First-principles data

[r2SCAN] Au₂Ag (space group Pnma): DOS within ~0.4 eV of EF = 0.250 states/eV per atom
[BLYP] palladium(II) sulfide (space group P6₃/mmc), (11-20) surface plane, 10.8 Å film: E_vac − EF = 4.90 eV
[vdW-DF2] MnAuZn₂ (space group I-4m2): DOS within ~0.2 eV of EF = 0.375 states/eV per atom, average Fermi velocity = 6.909 10⁵ m/s, spin polarisation in the vicinity of the Fermi level = -20.06 %, highest spin moment of any atom = 3.595 μB
[LDA] Sr₄O₃F₂ (space group C2/m), (010) surface plane, 5.4 Å film (remark: doubtful: it includes the strain energy of another functional's geometry): surface formation energy = 1.28 J/m^2
[HSE12] Ti5WRu4 (space group P4/mmm), (101) surface, 9.0 Å film (remark: doubtful: it includes the strain energy of another functional's geometry): surface formation energy = 3.22 J/m^2
[r2SCAN+D3(BJ)] AgCd₂GaO₄ (space group I-42m), (100) surface plane, 5.1 Å film: theoretical lowest direct band-gap energy E_dir = 1.185 eV
[HSE06] RuSeTe (space group P2₁3), (001) surface plane, 6.2 Å film: theoretical bandgap = 1.58 eV
[r2SCAN] aluminum tetraoxycarbide (space group Cmc2₁), Se_C, 1 in 6: energy of substitution = 4.16 eV
[MS-B86bl] Sr2Pd4Ga3Al (space group P-4m2), neutral Pd-on-Ga antisite (4-fold site), 40-atom cell: DOS within ~0.4 eV of EF = 0.497 states/eV per atom
[r2SCAN] MoMnIrSi (space group F-43m), (110) surface plane, 8.4 Å film (remark: doubtful): magnetic moment per atom = 0.52 Bohr magnetons per atom
[PBEsol] La₂BiSbO₄Te₂ (space group Amm2): mean bond length at the Sb site for 4-fold coordination = 2.179 angstrom
[HSE06] Rb3K3Cd6As4P2 (space group C2/m): mean bond length at the P site for 3-fold coordination = 2.540 angstrom, mean bond length at the As site for 3-fold coordination = 2.633 angstrom
[PET-OMAD-S (machine-learned potential)] Sc₂AuGa₃ (space group P3m1): E_f = -0.72 eV/atom
[HSE06] Cs₂KRhCl₆ (space group Fm-3m): theoretical bandgap = 3.45 eV
[r2SCAN] SrCaGe (space group P4/nmm) (remark: doubtful: the result may have an error that comes from the set-up or the analysis): GH = 21.09 GPa, modulus of elasticity (Hill average) = 52.30 GPa, C44 = 19.57 GPa
[r2SCAN-L] Cu14ZnIn (space group P4/mmm), neutral Cu vacancy (site 5 of 5), 32-atom cell: DOS within ~0.4 eV of EF = 0.299 states/eV per atom